First-principles data

According to GGA-PBEsol, Mo substituting for Ta in WC-type TaC (1 in 18) (remark: doubtful: it includes the strain energy of another functional's geometry) has a substitution energy of 0.07 eV.
According to LDA, Cd substituting for Mg in tetragonal MgAg3 (#139) (1 in 8) (remark: doubtful: it includes the strain energy of another functional's geometry) has a substitution energy of 0.54 eV.
According to GGA-PBEsol, La substituting for Y in orthorhombic YAlO3 (#74) (1 in 8) has a substitution energy of 0.20 eV.
According to rVV10, In substituting for Sn in rhombohedral SnCdSeTe (#160) (1 in 7) has a substitution energy of 0.02 eV.
According to r2SCAN+rVV10, Sn substituting for Hf in tetragonal HfO2 (#137) (under +0.75% of biaxial strain in the (001) plane, 1 in 8) (remark: doubtful: it includes the strain energy of another functional's geometry) has a substitution energy of 6.18 eV.
According to PBE+D3(BJ), S substituting for N (site 2 of 4) in InGa5N6 (R3) (1 in 12) (remark: doubtful: it includes the strain energy of another functional's geometry) has a substitution energy of 0.83 eV.
At the rVV10 level, Ga substituting for Sn (site 1 of 2) in orthorhombic Sn2WMoS8 (#25) (1 in 4) shows a substitution energy of -0.01 eV.
At the GGA-PBE level, Zn at a substitutional site in tetragonal Al (#139) (1 in 36) shows a substitution energy of 0.13 eV.
According to SevenNet-l3i5 (machine-learned potential), Nb substituting for Lu in orthorhombic Lu2CoAl8 (#65) (1 in 6) has a substitution energy of 0.47 eV.
At the MACE-MPA-0 (machine-learned potential) level, N substituting for O in rutile GeO2 (P42/mnm) (1 in 16) shows a substitution energy of 4.38 eV.
According to LDA, In substituting for Ag in tetragonal Ti2Ag (#139) (1 in 9) has a substitution energy of -0.29 eV.
At the SevenNet-l3i5 (machine-learned potential) level, Ge substituting for Ga (next to 4 Sb) in trigonal Ga3AsSb2 (#156) (1 in 12) shows a substitution energy of 0.74 eV.
According to PET-OMat-S (machine-learned potential), Sb substituting for Si (8-fold site) in tetragonal LaMg4Si3 (#123) (1 in 12) has a substitution energy of 0.09 eV.
According to GGA-PBE, Al substituting for Si in rhombohedral SiC (#160) (under -1% of biaxial strain in the (111) plane, 1 in 16) (remark: doubtful) has a substitution energy of 1.64 eV.
At the r²SCAN level, Al substituting for Si in MgHfSi2O7 (C2) (1 in 6) (remark: doubtful: it includes the strain energy of another functional's geometry) shows a substitution energy of 2.46 eV.
At the PET-OMAD-S (machine-learned potential) level, Pb substituting for In (11-fold site) in trigonal Ni2In3 (#164) (1 in 18) shows a substitution energy of 0.73 eV.
According to r²SCAN, O substituting for N (next to 3 Si) in rhombohedral Ge3Si3N8 (#146) (1 in 16) (remark: doubtful: it includes the strain energy of another functional's geometry) has a substitution energy of 0.82 eV.
At the AM05 level, Bi substituting for Sb (site 2 of 2) in rhombohedral GeSb2Se2Te2 (#160) (1 in 8) (remark: doubtful: it includes the strain energy of another functional's geometry) shows a substitution energy of -0.25 eV.
According to MACE-MPA-0 (machine-learned potential), Sn substituting for In in tetragonal Sc3InN4 (#139) (1 in 4) has a substitution energy of 0.32 eV.
At the vdW-DF level, Bi substituting for Sn in trigonal SnGeSe4 (#164) (1 in 4) (remark: doubtful: it includes the strain energy of another functional's geometry) shows a substitution energy of 0.97 eV.
At the LDA level, Nb substituting for Zr in ZrO2 (Ccce) (under +2% of biaxial strain in the (110) plane, 1 in 8) (remark: doubtful: it includes the strain energy of another functional's geometry) shows a substitution energy of 3.55 eV.
According to GGA-PBEsol, Cd substituting for Ag (next to 9 Ag, 1 Bi, 3 Sb and 1 Sr) in rhombohedral SrAg4SbBi (#160) (1 in 16) has a substitution energy of 0.16 eV.
At the GGA-PBE level, Pb substituting for Ga in CuPt-ordered InGaAs2 (R3m) (1 in 7) shows a substitution energy of 1.11 eV.
At the MACE-MPA-0+D3(BJ) (machine-learned potential) level, Ga substituting for Zn (site 2 of 2) in MgZnO2 (P3m1) (1 in 8) shows a substitution energy of -0.22 eV.